1. PbSiCSn [Pmm2]: TPSS (remark: doubtful: it includes the strain energy of another functional's geometry) E_form 0.62 eV atom⁻¹
2. NiAg2Mn2O6 [R3]: HSE E_form -1.20 eV atom⁻¹
3. ScBiH2ClI3 [P3m1]: HSE06+D3 mean atomic volume 24.5 Å^3/atom
4. Hf2SeS [P-3m1]: r²SCAN+rVV10 E_form -1.44 eV atom⁻¹
5. Pb3CdSe4 [I4/mmm], I4mm order: r²SCAN mean atomic volume 27.9 Å^3/atom
6. V2Rh3 [I4/mmm]: MACE-MPA-0 (machine-learned potential) C44 97.45 GPa, polycrystalline Poisson's ratio ν (Hill average) 0.315, polycrystalline longitudinal sound velocity 5.728 km/s, transverse elastic wave velocity in the polycrystal 2.978 km/s, Debye temperature from elastic constants 414.1 K
7. Hf2MoIn [P4/mmm]: r²SCAN K_0 133 GPa
8. Li2CdSiS2Te2 [C2]: r²SCAN E_form -0.87 eV atom⁻¹
9. dipotassium ferrate (K2FeO4) [Cmcm]: PET-OMat-S (machine-learned potential) mean atomic volume 18.7 Å^3/atom
10. Pd3Ga [P63/mmc]: MACE-MPA-0 (machine-learned potential) mean atomic volume 15.2 Å^3/atom
11. C28H16N2 [C2/c], at 1.5 GPa: r²SCAN+D3(BJ) (remark: without LO-TO splitting) maximum zone-center phonon frequency (no LO-TO splitting) 3241 cm^-1
12. Ta2Si5C4Ge3 [R3m], at 1 GPa: GGA-PBEsol density of states within about 0.4 eV of the Fermi energy 0.393 states/eV per atom
13. C8H8OS2 [P-1], +1% biaxial strain in the (001) plane: DFT-LDA hole effective mass (harmonic mean over directions) 4.000 m0
14. TaNbS4 [Pm]: r²SCAN+D3(BJ) density of states within about 0.4 eV of the Fermi energy 0.605 states/eV per atom
15. CaOsF6 [R-3m]: HSE (remark: without LO-TO splitting) maximum zone-center phonon frequency (no LO-TO splitting) 662 cm^-1
16. V4MoGe3 [I4/mcm]: PET-MAD-S 1.6 (machine-learned potential) C44 74.36 GPa, polycrystalline Poisson's ratio ν (Hill average) 0.271, polycrystalline longitudinal sound velocity 6.259 km/s, transverse elastic wave velocity in the polycrystal 3.509 km/s, Debye temperature from elastic constants 481.8 K
17. ScCu2Zn [Fm-3m]: r²SCAN mean atomic volume 14.5 Å^3/atom
18. CaFeSi2O6 [C2/c], spins ferromagnetic: GGA-PBEsol calculated band-gap energy 0.20 eV
19. Ga7AlAs2Sb6 [Pm], +2.4% biaxial strain in the (001) plane: r²SCAN mean atomic volume 28.1 Å^3/atom
20. RbRhS2 [R3m]: GGA-PBEsol K_0 71 GPa
21. OsCuO3 [R-3]: PET-OMat-S (machine-learned potential) (remark: doubtful: it relaxed to a cell whose proportions differ from the given one's by over 8%) mean atomic volume 10.9 Å^3/atom
22. magnesium monoxide (MgO) [P3m1]: GGA-PBEsol calculated band-gap energy 3.47 eV [experiment: MgO (phase not stated): band gap 7.8 eV (bulk value, approximate)]
23. cadmium diarsenate (Cd2As2O7) [P-1]: HSE calculated minimum vertical band gap 3.937 eV, median optical excitation energy 11.15 eV
24. Ca2SnPbAsP [P4mm]: SCAN+rVV10 calculated band-gap energy 0.00 eV
25. RhNi3Cu4 [I4/mmm], at 5 GPa: r²SCAN net spin moment 0.26 μB/atom
26. Sc2Cu2Sn [P4/mbm]: GGA-PBEsol reflectance (589 nm) 54.37 %, real refractive index (589 nm) 3.442, optical constant k at λ = 589 nm 3.231, real refractive index (193 nm) 1.452, optical constant k at λ = 193 nm 2.427
27. CdPb2SnS4 [C2/m], on the lattice of MgPb2SnS4: GGA-PBEsol VRH shear modulus G 27.42 GPa, polycrystalline Young's modulus (Hill) 72.72 GPa, polycrystalline Poisson's ratio ν (Hill average) 0.326, polycrystalline longitudinal sound velocity 3.920 km/s, transverse elastic wave velocity in the polycrystal 1.991 km/s
28. Hf8Zn [I4/mmm]: PET-OMat-S (machine-learned potential) minimum optical phonon frequency ω_min at the Γ point (imaginary modes negative) 75.62 cm^-1
29. Re3Co [P63/mmc]: r²SCAN calculated band-gap energy 0.00 eV
30. orthorhombic lead(II) zirconate, +1% biaxial strain in the (001) plane: r²SCAN hole effective mass (harmonic mean over directions) 0.719 m0, strain energy 2.064 meV per atom, avg. in-plane stress (+ = tension) 2.231 GPa
31. YInIr2O7 [Imma]: r²SCAN E_form -1.81 eV atom⁻¹
32. IrCo5Al6 [Cmmm]: r²SCAN Debye temperature from elastic constants 603.0 K